DFT results

Ge1 Mg2 O6 Ti1 (R3, no. 146); MACE-MPA-0+D3(BJ) (machine-learned potential); ΔH_f -2.76 eV atom⁻¹